formula & space group & method & calculated energy band gap [eV] \\
\hline
TaMo2 & Fmmm & LAK & 0.0 \\